{"formula": "CuAuF5", "sg": "No. 15", "case": "O on the F site (O_F) (next to 1 Au), 1 in 20", "xc": "rVV10", "calculated gap between the highest occupied and lowest unoccupied levels [eV]": 0.179}
{"formula": "In6AlP5Sb2", "sg": "No. 160", "case": "S on the P site (S_P) (site 2 of 5), 5% S", "xc": "PBEsol", "calculated gap between the highest occupied and lowest unoccupied levels [eV]": 0.000}
{"formula": "YHBrI", "sg": "No. 186", "case": "Se on the Br site (Se_Br), 1 in 8", "xc": "SCAN+rVV10", "calculated gap between the highest occupied and lowest unoccupied levels [eV]": 0.000}
{"formula": "In7AlP7As", "sg": "No. 6", "case": "neutral P vacancy (V_P) (site 2 of 7), 32-atom cell", "xc": "LDA", "calculated gap between the highest occupied and lowest unoccupied levels [eV]": 0.000}
{"formula": "Cd2HgTe3", "sg": "No. 156", "case": "neutral Cd vacancy (V_Cd) (site 4 of 4), 36-atom cell", "xc": "PBEsol+D3(BJ)", "calculated gap between the highest occupied and lowest unoccupied levels [eV]": 0.000}
{"formula": "Ga6AlAs4Sb3", "sg": "No. 8", "case": "neutral Ga vacancy (V_Ga) (site 6 of 6), 42-atom cell", "xc": "HSE06", "calculated gap between the highest occupied and lowest unoccupied levels [eV]": 0.000}
{"formula": "Ti2Fe2Rh2GaAl", "sg": "P-4m2", "xc": "GAM", "calculated gap between the highest occupied and lowest unoccupied levels [eV]": 0.000}
{"formula": "ScSi2NbO8", "sg": "No. 82", "case": "Bi on the Si site (Bi_Si) (site 2 of 2), 1 in 4", "xc": "DD-RSH-CAM", "remark": "doubtful: the run may have ended in a false, metastable or unconverged electronic or spin state", "calculated gap between the highest occupied and lowest unoccupied levels [eV]": 0.000, "total magnetic moment per cell [μ_B]": 0.500, "largest local magnetic moment (spin contribution) [μ_B]": 0.110}
{"formula": "wurtzite indium arsenide", "case": "Ru on the In site (Ru_In), 25% Ru", "xc": "WC", "calculated gap between the highest occupied and lowest unoccupied levels [eV]": 0.000}
{"formula": "8H-silicon carbide", "case": "In on the Si site (In_Si) (site 3 of 4), 12.5% In", "xc": "LDA", "calculated gap between the highest occupied and lowest unoccupied levels [eV]": 0.000}
{"formula": "SnSiGe2", "sg": "No. 38", "case": "Co on the Si site (Co_Si), 1 in 8", "xc": "r2SCAN", "calculated gap between the highest occupied and lowest unoccupied levels [eV]": 0.000}
{"formula": "Ga5NPAs3", "sg": "Cm", "xc": "PBEsol", "calculated gap between the highest occupied and lowest unoccupied levels [eV]": 0.000}